{"formula": "slab model of the orthorhombic Pca21 ZrO2 (011) surface (free-standing, 8 cation layers)", "case": "polarization along c, NH substituted for O on both surfaces, 3 per surface per 38 Å² cell", "xc": "r²SCAN+rVV10", "remark": "not checked against measurements; it may have no barrier to the lower form; only metastable", "mean bond distance to the cations for 3-coordinate NH on the negatively polarised face [Å]": 2.28, "mean q_Bader of NH bound to 3 cations (P− surface) [e]": -1.20, "mean bond distance to the cations for 2-coordinate NH2 on the negatively polarised face [Å]": 2.35, "mean q_Bader of NH2 bound to 2 cations (P− surface) [e]": -0.66, "average metal–oxygen bond distance for O bonded to 3 cations at the negatively poled surface [Å]": 2.17, "mean net atomic charge from Bader analysis for oxygen bonded to 3 cations on the face at the negative end of the polarisation [e]": -1.33}